DFT results

wurtzite AlAs (space group P63mc) / DFT-r2SCAN / bulk modulus: 76 GPa [measured: AlAs (zincblende, F-43m): bulk modulus 77.9 GPa]
tetragonal Sr3AsFBr2 (space group P4/mmm) / DFT-PBEsol / bulk modulus: 34 GPa